Ba2NF (space group P-3m1)
functional: DFT-r2SCAN
m_h* (ab plane): 3.1 m_e
hole effective mass along c: 4.0 m_e